Calculated properties

## Ni9O14 (space group P-1)
r2SCAN+U results
decomposition energy ΔE_d (compound minus competing phases): 69 meV atom⁻¹

## As11 Bi5 O23 (space group P1)
r2SCAN+rVV10 results
decomposition energy ΔE_d (compound minus competing phases): 34 meV atom⁻¹

## Hf5 Hg4 N4 (space group R-3m)
r²SCAN results
decomposition energy ΔE_d (compound minus competing phases): 63 meV atom⁻¹
energy of cohesion: 5.22 eV/atom
DOS at E_F: 0.32 per eV per atom

## Al1 Ge8 La12 Si3 (space group Amm2)
r²SCAN results
decomposition energy ΔE_d (compound minus competing phases): 43 meV atom⁻¹
DOS at E_F: 0.48 per eV per atom

## Be4 O5 Zn1 (space group P2_1)
r²SCAN results
decomposition energy ΔE_d (compound minus competing phases): 36 meV atom⁻¹

## TaIr2 (space group Pnma)
r²SCAN results
decomposition energy ΔE_d (compound minus competing phases): 44 meV atom⁻¹
DOS at E_F: 0.48 per eV per atom

## Ga1 Ni2 Si1 (space group P-6m2)
r²SCAN results
decomposition energy ΔE_d (compound minus competing phases): 21 meV atom⁻¹
DOS at E_F: 0.41 per eV per atom

## WMo35N19 (space group Cm)
r²SCAN results
decomposition energy ΔE_d (compound minus competing phases): 23 meV atom⁻¹
DOS at E_F: 0.45 per eV per atom

## Lu1 O4 Pa1 (space group P4/mmm)
HSE results
decomposition energy ΔE_d (compound minus competing phases): -119 meV atom⁻¹

## ZnWN2 (space group P63/mmc)
r²SCAN results
remark: with spin-orbit coupling
decomposition energy ΔE_d (compound minus competing phases): 42 meV atom⁻¹

## Ag3 Hg2 Mg2 Na2 S14 Tl5 (space group C222)
r²SCAN results
decomposition energy ΔE_d (compound minus competing phases): 30 meV atom⁻¹

## Ag3 Ca5 Pd24 (space group Cmm2)
r²SCAN results
decomposition energy ΔE_d (compound minus competing phases): 50 meV atom⁻¹
DOS at E_F: 0.95 per eV per atom

## Ag1 Ca1 F1 S1 (space group Pccm)
r2SCAN+rVV10 results
decomposition energy ΔE_d (compound minus competing phases): 12 meV atom⁻¹

## Na7Mg8CdOF23 (space group Pm)
r2SCAN+rVV10 results
decomposition energy ΔE_d (compound minus competing phases): 29 meV atom⁻¹

## ordered Ga1.5Al0.5O3 (space group Pna2_1)
r2SCAN+rVV10 results
decomposition energy ΔE_d (compound minus competing phases): 15 meV atom⁻¹

## Au1 O3 Sr2 (space group C2/m)
r2SCAN+rVV10 results
decomposition energy ΔE_d (compound minus competing phases): 74 meV atom⁻¹

## Ag8 F48 Mn7 Po1 (space group P1)
r²SCAN results
decomposition energy ΔE_d (compound minus competing phases): 12 meV atom⁻¹

## Al4 Ga2 O9 (space group P-3c1)
r²SCAN results
decomposition energy ΔE_d (compound minus competing phases): 13 meV atom⁻¹

## As35 Ga17 In18 Mn1 Se1 (space group Pm)
r2SCAN+rVV10 results
decomposition energy ΔE_d (compound minus competing phases): 30 meV atom⁻¹
energy of cohesion: 3.34 eV/atom

## C1 Ta1 Ti1 (space group P-1)
r²SCAN results
decomposition energy ΔE_d (compound minus competing phases): 31 meV atom⁻¹
DOS at E_F: 0.50 per eV per atom

## Ba1 Hf3 O24 V8 (space group P-1)
HSE results
decomposition energy ΔE_d (compound minus competing phases): 53 meV atom⁻¹

## Al6 Mg9 Na8 P16 Si1 (space group P1)
r²SCAN results
decomposition energy ΔE_d (compound minus competing phases): -3 meV atom⁻¹
energy of cohesion: 3.38 eV/atom

## Al1 Bi12 Na1 Te21 (space group P3)
r2SCAN+rVV10 results
decomposition energy ΔE_d (compound minus competing phases): 62 meV atom⁻¹
DOS at E_F: 0.48 per eV per atom

## Bi1 Cu2 S4 Sb1 (space group Pmn2_1)
r2SCAN+D4 results
decomposition energy ΔE_d (compound minus competing phases): 21 meV atom⁻¹